DFT results

ordered NaBr₀.₅I₀.₅ [P4/mmm]
functional: PBEsol+D3
volume: 28.4 Å³ per atom

C5 Mo1 Si2 Ti2 [P3m1], P3m1 site ordering, fraction of unlike pairs = 0%
functional: PET-MAD-S 1.6 (machine-learned potential)
volume: 12.0 Å³ per atom